First-principles data

* In1 N3 Zn3 (space group I4₁/amd): r2SCAN meta-GGA magnetic moment per atom 0.00 Bohr magnetons per atom
* Al1 Mn3 Ti2(10-10) (space group P6₃/mmc), no spin: DFT (PBEsol) specific surface energy 3.14 J/m²